Q: What does Hartree-Fock+SOC give for Ca4TeSeF4 (Cmmm) (remark: doubtful: it includes the strain energy of another functional's geometry)?
A: The mixing enthalpy with respect to I4/mmm Ca2TeF2 and I4/mmm Ca2SeF2 is 8.885 meV per atom.